Simulation summary

Au₂XeSe [P4/nmm] | r²SCAN+D4 | ρ: 6.78 g/cm3 | E_compound − E_competing phases: 106 meV per atom
BaNdGaO4 [P212121] | r2SCAN | ρ: 6.65 g/cm3 | E_compound − E_competing phases: -13 meV per atom
LiNi₃Sn₂ [P6/mmm] | r2SCAN | ρ: 7.13 g/cm3 | E_compound − E_competing phases: 104 meV per atom | E_coh per atom: 3.82 eV per atom | DOS at the Fermi level: 0.39 per eV per atom
HBO2 [P21] | r2SCAN | ρ: 2.64 g/cm3 | E_compound − E_competing phases: 50 meV per atom | E_coh per atom: 5.51 eV per atom; vs measured: HBO2 (cubic, P-43n): density = 2.487 g/cm³ (single crystal)
PrRh3B2 [P6/mmm] | r²SCAN+rVV10 | ρ: 9.71 g/cm3 | E_compound − E_competing phases: 8 meV per atom | DOS at the Fermi level: 0.51 per eV per atom
KZr3C2O2 [R-3m] | PBEsol | ρ: 5.71 g/cm3 | DOS at the Fermi level: 0.12 per eV per atom
Tl3AsO4 [P-3] | r²SCAN+rVV10 | ρ: 7.81 g/cm3 | E_coh per atom: 3.89 eV per atom
Ba₂Hg₂Zn [Immm] | r²SCAN+rVV10 | ρ: 7.65 g/cm3 | E_compound − E_competing phases: 102 meV per atom | E_coh per atom: 1.94 eV per atom | DOS at the Fermi level: 0.69 per eV per atom